Calculations on polar orthorhombic (Pca21) HfO2 with Y on 12.5% of the cation sites and compensating vacancies on 3.12% of the O sites (clamped to the polar phase's (111) plane at 0% biaxial strain, in its own lowest orientation, one quasi-random Hf28Y4O62 cell) with r²SCAN+rVV10 yield an effective coordination number of Y of 6.8, a mean bond length of Y of 2.286 Å, an effective coordination number of Hf of 6.5, a mean bond length of Hf of 2.125 Å, an effective coordination number of O of 3.4 and a mean bond length of O of 2.138 Å.
Calculations on monoclinic (P21/c) Hf0.5Zr0.5O2 with Y on 9.38% of the cation sites and V on 9.38% of the cation sites (stress-free, one quasi-random Hf13Zr13Y3V3O64 cell) with r²SCAN+rVV10 yield an effective coordination number of Y of 6.5, a mean bond length of Y of 2.243 Å, an effective coordination number of Hf of 6.4, a mean bond length of Hf of 2.116 Å, an effective coordination number of Zr of 6.5 and a mean bond length of Zr of 2.133 Å.
Calculations on the non-polar Pbcn phase of HfO2 with 6.25% of the cations replaced by Y and 3.12% by Mo (fully relaxed Hf29Y2MoO64 supercell, one special quasi-random structure) with r²SCAN+rVV10 yield an effective coordination number of Y of 5.8, a mean bond length of Y of 2.220 Å, an effective coordination number of Hf of 5.8, a mean bond length of Hf of 2.079 Å, an effective coordination number of Mo of 5.3 and a mean bond length of Mo of 1.901 Å.